| Formula | Space group | Theory | CBM effective mass [m0] |
|---|---|---|---|
| CdGa4Sb4Te | #160 | r²SCAN | 0.02 |
| Ba2Ag2Bi2SeS5 | #6 | GGA-PBEsol | 0.34 |
| Rb3InI4 | #65 | GGA-PBEsol | 0.49 |
| RbCdPO4 | I-4 | r²SCAN | 0.54 |